First-principles data

| crystal | functional | remark | average Z*(Sb) [e] | average Z*(Se) [e] |
|---|---|---|---|---|
| amorphous Sb57Se43 | r2SCAN+rVV10 | a learned potential made the glass | 1.91 | -2.54 |